* MgSn3S2Se2 (space group R-3m): SevenNet-l3i5 (machine-learned potential) bulk modulus 53 GPa